Computed values

ωB97X-D3(BJ) run on the reactant complex of the gas-phase oxidative addition RhCl(CO) + HF → RhHClF(CO), triplet finished: F-H distance (bond that the reaction breaks) = 0.96 Å, F-H Mayer bond order (bond that the reaction breaks) = 0.85, Rh-F distance (bond that the reaction forms) = 2.56 Å, Rh-F Mayer bond order (bond that the reaction forms) = 0.15, Rh-H distance (bond that the reaction forms) = 2.51 Å, Rh-H Mayer bond order (bond that the reaction forms) = 0.00